When Ti3Mo3Al2 (space group Pmm2) is calculated with r2SCAN, the enthalpy of formation is -0.25 eV/atom.